First-principles data

With MACE-MPA-0 (machine-learned potential), we obtain for monoclinic Cd1 H2 O4 Si1 (Pm) an atomic volume of 8.6 A^3/atom.
Calculations on cubic PbTiO$_{3}$ (Pm$\bar{3}$m) with LDA yield a reciprocal of the direction-averaged inverse hole effective mass of 0.423 m_0.
With PBEsol, we obtain for orthorhombic O4 V1 W1 (Cmmm) (at p = 5 GPa) a calculated E$_{gap}$ of 0.00 eV.
With mBJ, we obtain for orthorhombic O6 Sn1 Sr2 Ti1 (Pmm2) (remark: doubtful) a CBM effective mass of 1.50 m_0.